Simulation summary

Calculations on Mo substituting for Zr (next to 6 Au and 4 Pt) in Zr2PtAu3 (P4mm) (1 in 8) with WC (remark: doubtful: it includes the strain energy of another functional's geometry) yield a ΔE_sub of 3.26 eV.
With mBEEF, we obtain for MgMoZr2 (No. 123) a D(E) averaged from about 0.2 eV below to about 0.2 eV above EF of 0.917 states/eV per atom and a Fermi velocity averaged over the Fermi surface of 3.333 10⁵ m/s.